compound, system, theory, remark, quadrupolar coupling constant of ⁹¹Zr [MHz], ∫(ρ↑ − ρ↓) dV over the atom's Voronoi cell [electrons]
monoclinic zirconia, "Ca_{Zr}-Ta_{Zr} associate, charge 0, spin 1/2, about C1 symmetry, nucleus: Zr with 7 O at 2.04 to 2.27 Å, 2.13 Å from the atom with the most spin", PBEsol on HSE06 geometries, this charge is never the stable one, -13.5, -0.013